Calculated properties

CCSD(T)//PBE0-D3(BJ) gives the gas-phase reaction Al(C2H5)Cl2 → Al(C2H5)Cl + Cl (remark: not checked against measurements) a molar enthalpy of reaction at 298 K of 492.9 kJ/mol.
CCSD(T)//ωB97X-D3(BJ) predicts that MoOCl4 + BH3 → MoH(O)Cl3 + BH2Cl (gas-phase ligand exchange) (remark: not checked against measurements) has an enthalpy change from reactants to products at 298 K of -49.3 kJ/mol.
r2SCAN-D4//ωB97X-D3(BJ) predicts that the gas-phase reaction Hf(CH3O)(MeCp)2(CH3) + SiH3OH → Hf(OSiH3)(CH3O)(MeCp)2 + CH4 (second reactant: a molecular model of a lone silanol, in its smallest model; surface modeled: silica) (remark: not checked against measurements) has an enthalpy change from reactants to products at 298 K of -185.3 kJ/mol.
ωB97M-V//ωB97X-D3(BJ) gives the gas-phase reaction HfCpCl3 + SiF(OSiH3)3 → HfCl3F + Si(OSiH3)3(cyclo[CHCHCHCHCH]) (second reactant: a molecular model of a fluoride; surface modeled: silica) (remark: not checked against measurements) an enthalpy change from reactants to products at 298 K of 116.4 kJ/mol, a Gibbs free energy change for the reaction at 100 °C and 1 bar of 117.3 kJ/mol, a Gibbs free energy change for the reaction at 200 °C and 1 bar of 117.2 kJ/mol, a Gibbs free energy change for the reaction at 300 °C and 1 bar of 117.1 kJ/mol and a Gibbs free energy change for the reaction at 400 °C and 1 bar of 116.8 kJ/mol.
RPBE//PBE0-D3(BJ) predicts that the gas-phase reaction CH3N(CH3)CHCH2 → HN(CH3)2 + C2H2 (remark: not checked against measurements) has a molar enthalpy of reaction at 298 K of 150.2 kJ/mol.
PW6B95-D3(BJ)//ωB97X-D3(BJ) gives the gas-phase reaction Hf(CH3O)(MeCp)2(CH3) + HOSiH2OSiH2OH → Hf(OSiH2OSiH2OH)(CH3O)(MeCp)2 + CH4 (second reactant: a molecular model of a pair of neighbouring silanols; surface modeled: silica) (remark: not checked against measurements) an enthalpy change from reactants to products at 298 K of -216.2 kJ/mol.
ωB97M-V//PBE0-D3(BJ) predicts that the gas-phase reaction Zn(C2H5)(acac) → ZnH(acac) + C2H4 (acac: acetylacetonate) (remark: this method missed its lab check) has a molar enthalpy of reaction at 298 K of 95.6 kJ/mol.
PW6B95-D3(BJ)//ωB97X-D3(BJ) predicts that the homogeneous gas reaction MoO2Cl2 + SiH2 → MoO2(SiH2Cl)Cl (bond insertion) (remark: the same calculation in ωB97M-V missed its lab check on transition metals' reaction enthalpies; a species has a lower, rearranged form) has an enthalpy change from reactants to products at 298 K of -207.7 kJ/mol.
PBE0-D3(BJ)//ωB97X-D3(BJ) gives TaI5 + SiH2Cl2 → TaHI4 + SiHCl2I (gas-phase ligand exchange) (remark: not checked against measurements) an enthalpy change from reactants to products at 298 K of 20.5 kJ/mol.
CCSD(T)//PBE0-D3(BJ) predicts that the gas-phase reaction IrCp(CO)2 + H2 → IrH(CO)2 + CpH (remark: not checked against measurements) has a reaction enthalpy change, ΔH_rxn (298 K) of 208.0 kJ/mol.
PBE0-D3(BJ) gives the gas-phase reaction Ir(C5Me5)(chd) + H2 → IrH(chd) + C5Me5H (chd: 1,3-cyclohexadiene) (remark: not checked against measurements) a reaction enthalpy change, ΔH_rxn (298 K) of 256.3 kJ/mol and a reaction entropy ΔSr (298 K, 1 bar) of 88 J/(mol K).
r2SCAN-D4//ωB97X-D3(BJ) gives the bimolecular gas-phase abstraction step CH3 + HfCl4 → CH3Cl + HfCl3 (remark: the same calculation in ωB97M-V missed its lab check on transition metals' reaction enthalpies; strong spin-orbit coupling is left out) an enthalpy change from reactants to products at 298 K of 162.7 kJ/mol.
optB88-vdW//PBE0-D3(BJ) gives the gas-phase reaction SiH2F2 → SiHF2 + H (remark: not checked against measurements) a molar enthalpy of reaction at 298 K of 386.8 kJ/mol.
PBE0-D3(BJ) predicts that the gas-phase reaction CHCCHCCF2 → CHCCCCF2 + H has a molar enthalpy of reaction at 298 K of 319.5 kJ/mol and a reaction entropy ΔS at T = 298 K and p = 1 bar of 117 J/(mol K).
PBE0-D3(BJ) predicts that the gas-phase reaction MoO2(acac)2 → MoO(acac)2 + O (acac: acetylacetonate) (remark: not checked against measurements; a ground state's spin is unsure) has a molar enthalpy of reaction at 298 K of 511.1 kJ/mol and a reaction entropy ΔS at T = 298 K and p = 1 bar of 143 J/(mol K).
ωB97M-V//PBE0-D3(BJ) in PySCF predicts that the gas-phase reaction W(C6H6)2 → W(C6H6) + C6H6 (remark: not checked against measurements; a ground state's spin is unsure) has a molar enthalpy of reaction at 298 K of 376.6 kJ/mol.
r2SCAN-D4//PBE0-D3(BJ) gives the gas-phase reaction Mo(NEt2)6 → MoH(NEt2)5 + EtN=CHMe (remark: not checked against measurements; a species has a lower, rearranged form) a reaction enthalpy change, ΔH_rxn (298 K) of 116.9 kJ/mol.
r2SCAN-D4//PBE0-D3(BJ) predicts that the gas-phase reaction WOBr3 → WOBr2 + Br (remark: not checked against measurements; a ground state's spin is unsure) has a molar enthalpy of reaction at 298 K of 317.8 kJ/mol.
ωB97M(2)//PBE0-D3(BJ) gives the gas-phase reaction In(NEtMe)3 → In(NHMe)(NEtMe)2 + C2H4 (remark: not checked against measurements) a reaction enthalpy change, ΔH_rxn (298 K) of 81.5 kJ/mol.
CCSD(T)//PBE0-D3(BJ) gives the gas-phase reaction SiH2Cl2 → SiHCl2 + H (remark: not checked against measurements) a molar enthalpy of reaction at 298 K of 385.7 kJ/mol.
r2SCAN-D4//PBE0-D3(BJ) gives the gas-phase reaction SiF3(NHiPr) → SiF3(NH2) + propene (remark: not checked against measurements) a reaction enthalpy change, ΔH_rxn (298 K) of 68.9 kJ/mol.
PBE0-D3(BJ)//ωB97X-D3(BJ) gives the gas-phase abstraction GaF3 + CH3 → GaF2 + CH3F an enthalpy change from reactants to products at 298 K of 38.8 kJ/mol.
ωB97M-V//PBE0-D3(BJ) gives the gas-phase reaction TaCl4(NMe2) → TaHCl4 + MeN=CH2 (remark: not checked against measurements) a reaction enthalpy change, ΔH_rxn (298 K) of 205.6 kJ/mol, a ΔGr at 298 K and 1 bar of 157 kJ/mol, a ΔGr at 500 K and 1 bar of 122 kJ/mol and a ΔGr at 700 K and 1 bar of 89 kJ/mol.
ωB97M-V//PBE0-D3(BJ) predicts that the gas-phase reaction SiMe4 + H2O → SiMe3(OH) + CH4 has a reaction enthalpy change, ΔH_rxn (298 K) of -102.2 kJ/mol, a ΔGr at 298 K and 1 bar of -106 kJ/mol, a ΔGr at 500 K and 1 bar of -108 kJ/mol and a ΔGr at 700 K and 1 bar of -109 kJ/mol.